DFT results

compound & symmetry & system & functional & remark & result \\
\hline
tetragonal barium titanate & P4mm & ε$_{biax}$ = +1% in the (001) plane & rigid-ion Morse (force field) & doubtful & strain energy per atom 1.630 meV atom⁻¹; mean in-plane stress (negative in compression) 2.030 GPa \\
CuPt-ordered Ga$_{2}$PAs & - & uniaxial strain ε = +0.8% along [0001] & GFN1-xTB (tight binding) & - & strain energy per atom 0.487 meV atom⁻¹; uniaxial normal stress (compression negative) 0.848 GPa \\
GeTiO$_{4}$ & P$\bar{4}$2$_{1}$m & ε$_{biax}$ = +1.6% in the (001) plane & PET-OMAD-S (machine-learned potential) & - & strain energy per atom 5.139 meV atom⁻¹; mean in-plane stress (negative in compression) 5.051 GPa \\
SbNbTe$_{4}$ & - & 2D sheet, +3% in-plane uniaxial strain perpendicular to the shortest lattice vector, other dimensions fixed & PET-OMat-S (machine-learned potential) & - & strain energy per atom 2.956 meV atom⁻¹; uniaxial membrane stress (negative in compression) 0.713 N/m \\
CdZn$_{4}$Te$_{5}$ & I$\bar{4}$m2 & uniaxial strain ε = +1% along [001] & bond-order (force field) & - & strain energy per atom 0.328 meV atom⁻¹; uniaxial normal stress (compression negative) 0.372 GPa \\
CuPt-ordered InGaSb2 & R3m & -1% uniaxial strain along [0001] & PET-OMAD-S (machine-learned potential) & - & strain energy per atom 0.709 meV atom⁻¹; uniaxial normal stress (compression negative) -0.737 GPa \\
FeCo$_{2}$NiB$_{4}$ & Pm & ε$_{biax}$ = -1.5% in the (100) plane & MACE-MPA-0 (machine-learned potential) & - & strain energy per atom 5.095 meV atom⁻¹; mean in-plane stress (negative in compression) -7.100 GPa \\
Cu2CdSnO4 & P-3m1 & -0.75% biaxial strain in the (0001) plane & PET-OMat-S (machine-learned potential) & - & strain energy per atom 0.681 meV atom⁻¹; mean in-plane stress (negative in compression) -0.955 GPa \\
HfTi3O8 & P2 & +1% uniaxial strain along [001] & MACE-MPA-0 (machine-learned potential) & - & strain energy per atom 0.820 meV atom⁻¹; uniaxial normal stress (compression negative) 2.383 GPa \\
marcasite-type iron diphosphide & Pnnm & (001) in-plane biaxial strain of +4.5%, no out-of-plane cell relaxation & MACE-MPA-0 (machine-learned potential) & - & strain energy per atom 74.28 meV atom⁻¹; mean in-plane stress (negative in compression) 18.66 GPa \\
Si2GeSn & P-4m2 & +1% biaxial strain in the (001) plane & GFN1-xTB (tight binding) & - & strain energy per atom 1.410 meV atom⁻¹; mean in-plane stress (negative in compression) 0.878 GPa \\
Sc$_{2}$AlN$_{3}$ & I4/mmm & uniaxial strain ε = +3% along [110] & r²SCAN & - & strain energy per atom 8.847 meV atom⁻¹; uniaxial normal stress (compression negative) 8.582 GPa \\
Li$_{2}$TaNbO$_{6}$ & R3 & +2.25% [11$\bar{2}$0]/[0001] shear strain & MACE-MPA-0 (machine-learned potential) & - & strain energy per atom 1.117 meV atom⁻¹; τ$_{shear}$ 1.458 GPa \\
Cd$_{2}$SSe & P$\bar{4}$m2 & +3.6% [100]/[001] shear strain & MACE-MPA-0 (machine-learned potential) & - & strain energy per atom 2.367 meV atom⁻¹; τ$_{shear}$ 0.750 GPa \\
RbSO2F & P21/m, #11 & +2% equibiaxial strain in (001), other strain components zero & GGA-PBEsol & - & strain energy per atom 1.186 meV atom⁻¹; mean in-plane stress (negative in compression) 0.828 GPa \\
Ga$_{2}$Al$_{3}$N$_{5}$ & R3m & +3% [11$\bar{2}$0]/[1$\bar{1}$00] shear strain & SevenNet-l3i5 (machine-learned potential) & - & strain energy per atom 3.799 meV atom⁻¹; τ$_{shear}$ 3.674 GPa \\
MgHgS$_{2}$ & R3m & ε$_{biax}$ = -1.2% in the (0001) plane & PET-OMAD-S (machine-learned potential) & - & strain energy per atom 2.054 meV atom⁻¹; mean in-plane stress (negative in compression) -1.145 GPa \\
ZrRuC & P$\bar{6}$2m & ε$_{biax}$ = +1.2% in the (11$\bar{2}$0) plane & PET-OMat-S (machine-learned potential) & - & strain energy per atom 4.843 meV atom⁻¹; mean in-plane stress (negative in compression) 5.078 GPa \\
LaBN$_{2}$ & P$\bar{1}$ & ε$_{biax}$ = +3% in the (010) plane & MACE-MPA-0 (machine-learned potential) & - & strain energy per atom 15.09 meV atom⁻¹; mean in-plane stress (negative in compression) 5.823 GPa \\
NdFeNi4 & P-6m2 & -3.6% uniaxial strain along [0001] & MACE-MPA-0 (machine-learned potential) & - & strain energy per atom 11.78 meV atom⁻¹; uniaxial normal stress (compression negative) -7.274 GPa \\
PbSnSTe & Pmmn & uniaxial strain ε = -1.2% along [001] & GGA-PBE & - & strain energy per atom 0.655 meV atom⁻¹; uniaxial normal stress (compression negative) -0.498 GPa \\
GaAlN$_{2}$ & P3m1 & ε$_{biax}$ = -0.5% in the (0001) plane & PW91 & doubtful: it includes the strain energy of another functional's geometry & strain energy per atom 5.538 meV atom⁻¹ \\
Hf$_{2}$NbTi$_{2}$C$_{5}$ & Imm2 & ε$_{biax}$ = +2% in the (001) plane & PET-OMat-S (machine-learned potential) & - & strain energy per atom 14.50 meV atom⁻¹; mean in-plane stress (negative in compression) 9.906 GPa \\
germanium monosulfide (GeS) & R3m & ε$_{biax}$ = -3% in the (0001) plane & rev-vdW-DF2 & - & strain energy per atom 12.13 meV atom⁻¹; mean in-plane stress (negative in compression) -3.055 GPa \\
TiSiC2 & P63mc & -3% uniaxial strain along [1-100] & SevenNet-l3i5 (machine-learned potential) & - & strain energy per atom 6.403 meV atom⁻¹; uniaxial normal stress (compression negative) -5.679 GPa \\
GaAl$_{2}$N$_{3}$ & P3m1 & ε$_{biax}$ = +3% in the (0001) plane & CHGNet 0.3.0 (machine-learned potential) & - & strain energy per atom 19.70 meV atom⁻¹; mean in-plane stress (negative in compression) 9.269 GPa \\
ScInN2 & Pm & +3% uniaxial strain along [100] & GGA-PBEsol & - & strain energy per atom 9.494 meV atom⁻¹; uniaxial normal stress (compression negative) 8.492 GPa \\
EuZn$_{2}$CSe & P3m1 & ε$_{biax}$ = -3% in the (0001) plane & MACE-MPA-0 (machine-learned potential) & - & strain energy per atom 13.08 meV atom⁻¹; mean in-plane stress (negative in compression) -4.047 GPa \\
SnGeSe$_{2}$ & R$\bar{3}$m & ε$_{biax}$ = -1.2% in the (0001) plane & LDA & - & strain energy per atom 2.172 meV atom⁻¹; mean in-plane stress (negative in compression) -1.262 GPa \\
LiCuBr$_{2}$ & P$\bar{4}$m2 & (001) in-plane biaxial strain of +1.5%, no out-of-plane cell relaxation & PET-MAD-S 1.6+D3(BJ) (machine-learned potential) & - & strain energy per atom 1.510 meV atom⁻¹; mean in-plane stress (negative in compression) 0.696 GPa \\
Ag$_{3}$Zn$_{3}$Ge$_{2}$ & Pmm2 & ε$_{biax}$ = +2.4% in the (001) plane & PET-OMAD-S (machine-learned potential) & - & strain energy per atom 5.044 meV atom⁻¹; mean in-plane stress (negative in compression) 2.043 GPa \\
Mg$_{2}$SnGeO$_{6}$ & R3 & (0001) in-plane biaxial strain of +1%, no out-of-plane cell relaxation & rigid-ion Morse (force field) & - & strain energy per atom 2.965 meV atom⁻¹; mean in-plane stress (negative in compression) 4.342 GPa \\